Relaxed structures from a DFT study of the reaction HCN* → CN* + H* on Ir(111) precovered with 6.8 CN per nm²

They can include metastable forms and reference structures, such as a clean host or a free molecule. Learned potentials proposed many of the starting structures, and made any amorphous part.

A slab (C7Ir96N7), relaxed in rev-vdW-DF2 with the first 64 atoms held:
110
Lattice="10.9144 0 0 -5.4572 9.4522 0 0 0 27.5" pbc="T T F"
Ir 1.364 0.788 6
Ir 4.093 0.788 6
Ir 6.822 0.788 6
Ir 9.55 0.788 6
Ir 0 3.151 6
Ir 2.729 3.151 6
Ir 5.457 3.151 6
Ir 8.186 3.151 6
Ir -1.364 5.514 6
Ir 1.364 5.514 6
Ir 4.093 5.514 6
Ir 6.822 5.514 6
Ir -2.729 7.877 6
Ir 0 7.877 6
Ir 2.729 7.877 6
Ir 5.457 7.877 6
Ir 0 0 8.228
Ir 2.729 0 8.228
Ir 5.457 0 8.228
Ir 8.186 0 8.228
Ir -1.364 2.363 8.228
Ir 1.364 2.363 8.228
Ir 4.093 2.363 8.228
Ir 6.822 2.363 8.228
Ir -2.729 4.726 8.228
Ir 0 4.726 8.228
Ir 2.729 4.726 8.228
Ir 5.457 4.726 8.228
Ir -4.093 7.089 8.228
Ir -1.364 7.089 8.228
Ir 1.364 7.089 8.228
Ir 4.093 7.089 8.228
Ir 0 1.575 10.456
Ir 2.729 1.575 10.456
Ir 5.457 1.575 10.456
Ir 8.186 1.575 10.456
Ir -1.364 3.938 10.456
Ir 1.364 3.938 10.456
Ir 4.093 3.938 10.456
Ir 6.822 3.938 10.456
Ir -2.729 6.301 10.456
Ir 0 6.301 10.456
Ir 2.729 6.301 10.456
Ir 5.457 6.301 10.456
Ir -4.093 8.665 10.456
Ir -1.364 8.665 10.456
Ir 1.364 8.665 10.456
Ir 4.093 8.665 10.456
Ir 1.364 0.788 12.684
Ir 4.093 0.788 12.684
Ir 6.822 0.788 12.684
Ir 9.55 0.788 12.684
Ir 0 3.151 12.684
Ir 2.729 3.151 12.684
Ir 5.457 3.151 12.684
Ir 8.186 3.151 12.684
Ir -1.364 5.514 12.684
Ir 1.364 5.514 12.684
Ir 4.093 5.514 12.684
Ir 6.822 5.514 12.684
Ir -2.729 7.877 12.684
Ir 0 7.877 12.684
Ir 2.729 7.877 12.684
Ir 5.457 7.877 12.684
Ir 8.195 0 14.907
Ir 4.102 2.332 14.899
Ir -1.354 2.35 14.928
Ir 1.354 2.363 14.928
Ir 6.844 2.357 14.877
Ir -2.705 4.725 14.906
Ir -0.011 4.72 14.906
Ir 2.723 4.724 14.871
Ir 5.481 4.728 14.885
Ir -4.075 7.101 14.921
Ir -1.362 7.077 14.927
Ir 1.355 7.093 14.901
Ir 4.098 7.071 14.949
Ir -2.724 9.421 14.914
Ir 0.013 9.435 14.95
Ir 5.451 9.44 14.909
Ir 4.127 3.893 17.036
Ir 6.819 3.915 17.03
Ir 2.772 1.58 17.053
Ir 5.42 1.583 17.124
Ir 8.192 1.58 17.13
Ir 1.438 3.875 17.102
Ir 2.797 6.212 17.084
Ir -0.049 6.307 17.133
Ir 5.443 6.259 17.12
Ir -4.087 8.649 17.108
Ir 1.358 8.643 17.111
Ir 4.1 8.624 17.136
Ir 0.006 1.576 17.152
Ir -1.35 3.902 17.165
Ir -2.703 6.287 17.163
Ir -1.351 8.653 17.17
C 1.096 5.639 18.55
C 0.674 0.651 18.742
C 7.04 1.849 18.697
C 7.04 6.071 18.724
C 2.985 8.467 18.736
C -1.347 3.828 19.12
N 2.034 5.053 19.078
C -1.302 8.613 19.121
N 6.028 1.982 19.34
N 6.009 5.986 19.344
N 1.977 8.417 19.384
N -4.295 9.205 19.374
N -1.348 3.767 20.291
N -1.262 8.562 20.292
